Simulation summary

- SnGe4Pb [P3m1]: PET-OMAD-S (machine-learned potential) (remark: without LO-TO splitting) highest optical phonon frequency at Γ 247 cm⁻¹
- Cd2Ag3 [Immm, #71], ε_[001] = -4.5%, uniaxial: HSE06 (remark: without LO-TO splitting) highest optical phonon frequency at Γ 142 cm⁻¹
- ordered ZnS0.4Se0.4Te0.2 [R3m, #160]: PET-MAD-S 1.6 (machine-learned potential) (remark: without LO-TO splitting) highest optical phonon frequency at Γ 328 cm⁻¹
- MoNi2 [Fd-3m]: r2SCAN (remark: without LO-TO splitting) highest optical phonon frequency at Γ 427 cm⁻¹
- HfRu3B [Pm-3m]: HISS+SOC (remark: without LO-TO splitting) highest optical phonon frequency at Γ 667 cm⁻¹
- CaCuTeF [P4/nmm, #129], (001) plane strained biaxially by +1.5%: HSE06 (remark: without LO-TO splitting) highest optical phonon frequency at Γ 272 cm⁻¹
- ordered Sn0.25Ge0.25Si0.5O2 [Cmmm, #65]: PBEsol (remark: without LO-TO splitting) highest optical phonon frequency at Γ 860 cm⁻¹
- ottemannite (tin sesquisulfide), ε_[010] = +1%, uniaxial: PBEsol0 (remark: without LO-TO splitting) highest optical phonon frequency at Γ 334 cm⁻¹